r2SCAN with HSE06 band edges predicts that fluorine at the oxygen position in ilmenite-type magnesium titanate (remark: further charges may be stable) has a unpaired electrons (charge +1) of 0.00 and a unpaired electrons (charge 0) of 1.
DFT-r2SCAN gives chalcopyrite zinc tin phosphide a computed band gap of 1.25 eV. Experiment gives it a band gap of 1.66 eV (298 K, direct).
DFT-r2SCAN predicts that a neutral barium vacancy in β-K2SO4-type barium orthosilicate (4c site (0.34, 0.25, 0.92), under Ba-rich conditions) has a unrelaxed formation energy of 10.36 eV and a change of net moment of 2 μB.
DFT-r2SCAN gives the (011) face of RuNiSc (space group Imma, no. 74) (terminated by half a layer of Ru, with Sc beneath) a tensile surface stress averaged over directions of 3.1 N/m.
r2SCAN with HSE06 band edges gives cobalt at the gallium position in ordered In1.5Ga0.5O3 (space group Ia-3, no. 206) a unpaired electrons (charge +2) of 2, a unpaired electrons (charge +1) of 1, a unpaired electrons (charge 0) of 0.00 and a unpaired electrons (charge -1) of 3.
RPA+ on r2SCAN's orbitals predicts that N migration by the vacancy mechanism in Y2O3 (bixbyite, on O's site, paired with a vacancy of O, charge +1) (remark: this method missed its lab check) has a migration barrier (in all three dimensions) of 1.59 eV.
r2SCAN with HSE06 band edges predicts that nitrogen at the selenium position in kesterite ZnAg2SiSe4 has a transition level above valence band (0/-1) of 0.09 eV and a transition level below conduction band (0/-1) of 1.88 eV.
r2SCAN with HSE06 band edges predicts that S on In's site in InPS4 (space group I-4) has a unpaired electrons (charge +3) of 0.00, a unpaired electrons (charge +2) of 1, a unpaired electrons (charge +1) of 0.00, a unpaired electrons (charge 0) of 1 and a unpaired electrons (charge -1) of 0.00.